Simulation summary

With WC, we obtain for triclinic ZnAlGaSe3Te in P1 (remark: doubtful: it includes the strain energy of another functional's geometry) an energy of mixing from ZnAl2Se3Te and ZnGa2Se3Te in the P1 structure of 1.528 meV/atom.